First-principles data

Formula  Symmetry  Method  Calculated band gap [eV]
Mg2ScAs2  P-3m1  LDA  0.00
GdIn4  P21/m  PBEsol  0.00